Simulation summary

GeSi7 (space group Amm2), -0.5% biaxial strain in the (100) plane by GFN1-xTB (tight binding) (remark: doubtful: the gap is so narrow that the bands may be inverted) => hole effective mass m_h* harmonically averaged over directions 0.321 mₑ
Sc2InGaSe6 (space group R3), +2% biaxial strain in the (0001) plane by GLLB-SC => hole effective mass m_h* harmonically averaged over directions 0.373 mₑ